DFT results

## Ir in place of one Ti atom 1.3 Å below the Al-terminated γ-TiAl(110) surface, indices of the four-atom cell
rev-vdW-DF2 results
height of Ir above the clean surface's top atoms: -1.40 Å
displacement of Ir from the lattice site: 0.09 Å
distance from Ir to the nearest Ti: 2.66 Å
distance from Ir to the nearest Al: 2.68 Å
Bader charge of Ir: -3.05 e
largest displacement of a host atom: 0.16 Å